Computed values

* amorphous-phase InGaZnO4, O atom (bonded to 1 In, 1 Ga and 1 Zn; 3.48 Å from the defect) at interstitial H (charge +1; as a hydroxyl; nearest metals Zn at 2.3 Å, In at 2.5 Å, In at 2.6 Å, Ga at 2.8 Å and Zn at 3.0 Å): r2SCAN meta-GGA (remark: such values missed their lab check; a learned potential made the glass) C_Q(¹⁷O) 5.38 MHz, quadrupole asymmetry parameter η 0.35
* Si(100)-(2×1) with two H atoms per dimer, one at each end, surface Si atom (bonded to H and 3 Si; level with the surface's top heavy atom; one of 8 alike): PBEsol ΔSCF on r²SCAN+rVV10 geometries vacuum-referenced Si 2p3/2 core-level binding energy calibrated against one experimental peak 104.21 eV, silicon 2p3/2 core-electron binding energy shift (ΔCEBE) from the same level in the substrate 0.22 eV
* Se–Mo pair (neutral atoms, isolated), lowest-lying state found, measured from the free-atom dissociation limit: scalar-relativistic ωB97M-V (remark: not checked against measurements) interaction energy at a separation of 2.2 Å -2.871 eV
* amorphous fluorinated silicon oxide (SiOF) with 7 at.% fluorine (simulation cell Si36F8O68), reaction Si-F + NH3 → Si-NH2 + HF of one molecule with one Si-F bond, single representative bond, r = 1.58 Å, attacked Si: r(Si-F) = 1.58 Å, r(Si-O) = 1.61/1.61/1.61 Å, leaving F: bound to 1 Si: r²SCAN+rVV10 (remark: the glass is a bond-switching model) ZPVE contribution to the reactant-complex energy (w.r.t. the infinitely separated molecule and glass) 0.13 eV, ΔE_ZPE at the TS (vs. free gas + empty glass) 0.02 eV, reaction zero-point correction ΔZPE (vs. free gas and empty glass, by-product outgassed) -0.05 eV
* pristine monoclinic HfO2(-111), O atom (bonded to H and C, and to Hf of the surface) of intact adsorbed hexafluoroacetylacetone (enol), surface concentration Γ = 0.76 nm⁻²: HSE06 ΔSCF on r²SCAN+rVV10 geometries (remark: not checked against measurements; at best metastable, as a reacted form is lower) core-level O 1s binding-energy shift (relative to O bonded to H and C in gaseous Hhfac) -1.22 eV
* 4H-silicon carbide, interstitial phosphorus, 4H, q = +1: HSE06 hybrid DFT (remark: from a small supercell, whose images affect the defect strongly) 2nd shortest P-Si interatomic distance around P 2.37 angstrom, bond-stretching force constant between phosphorus and its 2nd closest silicon atom 6.3 eV/Å², P–Si distance (3rd nearest Si atom) 2.40 angstrom, P–Si stretching force constant for the 3rd nearest Si atom 5.6 eV/Å²
* acetone adsorbed on α-cristobalite SiO2(101) with 4.9 single silanols per nm², molecular adsorption, coverage 0.61 nm⁻²: ωB97M-V//r²SCAN+rVV10 (remark: the same calculation in r2SCAN+rVV10 missed its lab check) energy of adsorption, negative when adsorption is favorable -0.83 eV
* amorphous Al2O3 surface bearing 7.2 OH groups per nm², methylsilane adsorbed, slab cell with a surface area of 1.11 nm²: rev-vdW-DF2//r²SCAN+rVV10 (remark: not checked against measurements; includes a surface proton's move; one patch of a glass that a learned potential made; the slab has a lower form) molecular adsorption energy (negative if bound) -0.45 eV
* the gas-phase dissociation CoS2 → CoS + S: CCSD(T)//ωB97X-D3(BJ) (remark: not checked against measurements; a ground state's spin is unsure) bond dissociation energy D_0 2.45 eV
* gas-phase dissociation C4F10⁻ (much stretched) → CF3CFCF2CF3⁻ + F, parent molecule: decafluorobutane: ωB97M-V//ωB97X-D3(BJ) (remark: not checked against measurements) reaction energy for dissociation at 0 K 2.26 eV
* product complex of the gas-phase ligand exchange Cu(acac)2 + BH3 → CuH(acac) + BH2OC(CH3)(CHC(CH3)(O)), doublet; acac: acetylacetonate: PW6B95-D3(BJ)//ωB97X-D3(BJ) (remark: not checked against measurements) ΔH(298 K) relative to separated reactants -86.8 kJ/mol
* the gas-phase dissociation Ru(C2H4)(CO)4 → Ru(CO)4 + C2H4: PBE0-D3(BJ)//ωB97X-D3(BJ) (remark: not checked against measurements) bond dissociation energy D_0 1.24 eV
* SiH2N(CH3)2_ad → SiHN(CH3)2_ad + H_ad on δ-Ni2Si (100) (Ni-terminated, axes b < a < c): optB88-vdW//rev-vdW-DF2 (remark: not checked against measurements) reaction energy relative to isolated adsorbed species, without coadsorbate interactions 0.25 eV
* gas-phase reaction SiCl3(OtBu) → SiCl3 + OtBu: CCSD(T)//PBE0-D3(BJ) (remark: not checked against measurements) bond strength as the dissociation enthalpy at T = 298 K 502.7 kJ/mol
* the gas-phase reaction BiH2(NEtMe) → BiH + HNEtMe: CCSD(T)//PBE0-D3(BJ) (remark: not checked against measurements; the products need a change of spin) one-step activation enthalpy at 298 K 129.0 kJ/mol
* gaseous Mo(CO)⁻, quartet, anion of: carbonylmolybdenum: ωB97X-D3(BJ) (remark: a ground state's spin is unsure) Mo Hirshfeld charge -0.54 e, q_Hirshfeld(CO) -0.46 e, spin population (Hirshfeld) of the molybdenum atom 2.96, sum of Hirshfeld spin populations on C and O of the carbonyl ligand 0.04
* gas-phase ligand-exchange reaction TiCl4 + Si2H6 → TiHCl3 + SiH3SiH2Cl: transition-state theory with Eckart tunneling on CCSD(T)//ωB97X-D3(BJ) (remark: not checked against measurements; its basis overbinds saddles with such heavy atoms, so the barrier is probably too low) log10 rate constant (cm3 molecule-1 s-1, 100 °C, high-P limit) -30.6, log10 rate constant (cm3 molecule-1 s-1, 200 °C, high-P limit) -27.0, log10 rate constant (cm3 molecule-1 s-1, 300 °C, high-P limit) -24.6, log10 rate constant (cm3 molecule-1 s-1, 400 °C, high-P limit) -22.9
* an isolated pair of neutral B and Zr atoms, lowest electronic state found: scalar-relativistic r²SCAN highest occupied one-electron energy level at an internuclear separation of 0.4 Å -4.04 eV, highest occupied one-electron energy level at an internuclear separation of 0.45 Å -3.70 eV, highest occupied one-electron energy level at an internuclear separation of 0.5 Å -3.19 eV, highest occupied one-electron energy level at an internuclear separation of 0.6 Å -2.52 eV, highest occupied one-electron energy level at an internuclear separation of 0.7 Å -2.25 eV, highest occupied one-electron energy level at an internuclear separation of 0.8 Å -2.22 eV
* clean (110) surface of molybdenum, surface Mo atom (bonded to 10 Mo, and to O and C of the adsorbate; 0.1 Å above the adsorbate-free surface's top heavy atom; one of 3 alike) beside reacted tricarbonyl(2,3-dimethylbutadiene)ruthenium (split into C8H10O2Ru (on Mo) and CO (on Mo)), surface concentration Γ = 0.89 nm⁻²: r²SCAN on r²SCAN+rVV10 geometries (remark: other products may be lower) Q_Bader of Mo (ground state) 0.31 e, Q_Bader of Mo (final state, incl. core-hole charge) -0.13 e, range of initial-state Mo 3d5/2 core-level shifts among like atoms (max − min) 0.34 eV
* sublimation Al(C7H18N2)H3(s) → Al(C7H18N2)H3(g) (C7H18N2 has SMILES CN(C)CCCN(C)C), chain structure, space group Pbca, 8 formula units per primitive cell: r²SCAN-D4//rev-vdW-DF2 (remark: the same calculation in rev-vdW-DF2 missed its lab check on differences between like compounds) energy of sublimation in the static-lattice approximation 119.5 kJ/mol, sublimation enthalpy at 298 K, estimated as the static lattice energy magnitude minus 2RT 114.5 kJ/mol, D4 dispersion correction to the static sublimation energy 45.5 kJ/mol
* ML CuInP2S6 (CuInP2S6 prototype), at +1% biaxial strain, uniform polarization reversal at fixed lattice, starting with the dipole pointing up, s is the path length over all atoms: r²SCAN+rVV10 (remark: not checked against measurements) energy relative to the start at s = 0.28 Å 32.3 meV per 10-atom cell, energy relative to the start at s = 0.65 Å 124.7 meV per 10-atom cell, energy relative to the start at s = 1.02 Å 207.1 meV per 10-atom cell, energy relative to the start at s = 1.45 Å 264.0 meV per 10-atom cell, energy relative to the start at s = 1.69 Å 259.2 meV per 10-atom cell, energy relative to the start at s = 1.95 Å 241.6 meV per 10-atom cell
* wurtzite GaN with Zr on 12.5% of the cation sites and compensating vacancies on 4.17% of the cation sites, stress-free, one quasi-random Ga40Zr6N48 cell: r²SCAN+rVV10 (Z*11 + Z*22)/2 of Ga, mean, with axis 3 along c 2.69 e, average Born effective charge of Ga along the c axis 2.81 e, (Z*11 + Z*22)/2 of Zr, mean, with axis 3 along c 3.89 e, average Born effective charge of Zr along the c axis 4.39 e, (Z*11 + Z*22)/2 of N, mean, with axis 3 along c -2.73 e, average Born effective charge of N along the c axis -2.89 e
* interstitial O in amorphous In-Zn oxide (In:Zn = 1:3), at a site where it rests at charge 0 as a peroxide ion, with O bonded to Zn at 1.94 Å, In at 2.17 Å, and O bonded to Zn at 1.98 Å, In at 2.24 Å, In at 2.63 Å: HSE06 (relaxed in HSE06) (remark: a learned potential made the glass; not checked against measurements, and a related check on crystals missed; one site in one model; includes a lasting rearrangement of the glass) U_eff -0.88 eV
* bare tungsten(110), reaction HfCl4 → HfCl3* + Cl* at a full inhibitor layer of pentanenitrile (bound by BuCN → C5H8N* + ½ H2; 2.7 per nm²), slab cell with a surface area of 1.48 nm²: optB88-vdW//r²SCAN+rVV10 (remark: not checked against measurements; the top may be a constrained point on the way into the layer) ETS − E(separated reactants) -0.31 eV, ΔETS = ETS(with inhibitor) − ETS(without inhibitor), best site on each surface 2.13 eV